Simulation summary

sinoite (disilicon dinitride oxide), interstitial cobalt atom (Co(i)), in the lowest-lying minimum on its diffusion path by DFT-PBEsol (remark: a rival form or path lies close; the supercell may bias an open shell's anisotropy; not checked against measurements) → lowest principal value of the elastic dipole (positive if it expands the crystal) (charge +1, Fermi level at the valence band top) -9.1 eV, middle principal value of the elastic dipole (positive if it expands the crystal) (charge +1, Fermi level at the valence band top) -7.8 eV, highest principal value of the elastic dipole (positive if it expands the crystal) (charge +1, Fermi level at the valence band top) -4.5 eV